Computed values

1. VNiRhGa [I-4m2]: r²SCAN V local moment 0.68 μ_B, Ni local moment 0.30 μ_B
2. Y2Sc4Au3C3 [No. 15]: r²SCAN Y local moment 0.04 μ_B